First-principles data

r²SCAN+rVV10 run on orthorhombic Ag₂InSiTe₄ (space group No. 42) finished: Ag 4d electron count per atom (filled states) = 9.9, mean energy of the filled silver 4d states measured from the Fermi level = -4.55 eV, In 5s electron count per atom (filled states) = 1.4, mean energy of the filled indium 5s states measured from the Fermi level = -5.21 eV, In 5p electron count per atom (filled states) = 1.6, Si 3p electron count per atom (filled states) = 2.5
r2SCAN run on PtCuGa2 (space group P-1) finished: real part of the dielectric function at 633 nm = -8.0, Im(ε) at 633 nm = 18
r2SCAN run on monoclinic Ag₂GaAl (space group No. 15) finished: elastic modulus c44 = 40.5 GPa, elastic modulus c55 = 28.7 GPa, elastic modulus c66 = 34.9 GPa, elastic modulus c15 = -0.2 GPa, elastic modulus c25 = 0.0 GPa, elastic modulus c35 = 0.6 GPa
r2SCAN run on Nb2MnAl3 (space group P63/mmc) finished: Al–Al nearest-neighbor distance = 2.53 angstrom, distance between the nearest manganese and aluminum atoms = 2.54 angstrom, distance between the nearest niobium and aluminum atoms = 2.94 angstrom
r2SCAN run on orthorhombic HfFe₅B₂ (space group No. 71) finished: ΔHf = -0.3 eV/atom
r2SCAN run on orthorhombic La₈AgAl₂ (space group No. 71) finished: density ρ = 6.13 g/cc
r²SCAN+U run on orthorhombic RbCdMoF₆ (space group No. 74) finished: electron density-of-states effective mass = 0.62 mₑ, CB effective density of states at 300 K = 1.2e+19 cm^-3, energy offset of the next same-spin conduction band = 1.31 eV, density of states effective mass of holes = 21 mₑ, effective DOS Nv (T = 300 K) = 2.4e+21 cm^-3, ΔE to next VB (same spin) = 0.15 eV
r²SCAN+rVV10 run on monoclinic C₈H₆N₂O₃ (space group No. 14) finished: ΔHf = -0.2 eV/atom
r²SCAN+rVV10 run on monoclinic Rb₃CrNp₂S₆ (space group No. 12) finished: electron effective mass along a = 2.1 mₑ, effective mass of electrons along the crystallographic b axis = 4.6 mₑ
r2SCAN run on orthorhombic Sb₃O₇F (space group No. 65) finished: elastic modulus c11 = 389 GPa, elastic modulus c12 = 153 GPa, elastic modulus c13 = 40.6 GPa, elastic modulus c22 = 422 GPa, elastic modulus c23 = 12.8 GPa, elastic modulus c33 = 694 GPa
r²SCAN+U run on monoclinic Na₃Mn₂SbO₆ (space group No. 12) finished: me* at 7° from the ab-plane normal = 0.43 mₑ, electron mass transverse to that direction = 0.38 mₑ
r2SCAN run on Sc5MnIr6 (space group Immm) finished: worst-axis ρ0λ = 19.7 ×10⁻¹⁶ Ω m², current spin polarisation P = 17 %
r2SCAN run on Sr3Zn2Ga4 (space group P-6m2) finished: Ga–Ga nearest-neighbor distance = 2.50 angstrom, distance between the nearest zinc and gallium atoms = 2.50 angstrom, Zn–Zn nearest-neighbor distance = 2.50 angstrom, distance between the nearest strontium and gallium atoms = 3.41 angstrom
r²SCAN+U run on cubic Ba₂FeInO₆ (space group No. 225) finished: Ba 5d PDOS at EF (states/eV/Ba atom) = 0.017, Fe 3d PDOS at EF (states/eV/Fe atom) = 0.069, In 5s PDOS at EF (states/eV/In atom) = 0.016, In 5p PDOS at EF (states/eV/In atom) = 0.008, O 2p PDOS at EF (states/eV/O atom) = 0.36
HSE06 run on triclinic C₁₄H₁₂O₃ (space group No. 2) finished: calculated bandgap = 3.9 eV
r2SCAN run on HgMnGa4S8 (space group P-4) finished: Ga 4p electron count per atom (filled states) = 1.7, S 3p electron count per atom (filled states) = 4.7, mean energy of the filled sulfur 3p states measured from the valence band edge = -2.40 eV